Computed values

S_P-doped InAlP2 (P-4m2) at 6.25% site fraction, 1.4×10²¹ S/cm³, neutral dopants arranged periodically in an ordered alloy, fixed undoped r2SCAN cell, without spin-orbit interaction / r2SCAN (remark: not checked against measurements) / energy of the conduction valley at 0.21 of the way from Γ to Z relative to the band edge in the undoped host 0.133 eV / doping-induced change in the separation from the CB minimum of the conduction valley at 0.21 along Γ→Z -0.031 eV / height of the R conduction valley above the conduction band minimum, undoped host 0.264 eV / doped-minus-undoped energy of the conduction valley at R relative to the conduction band edge -0.074 eV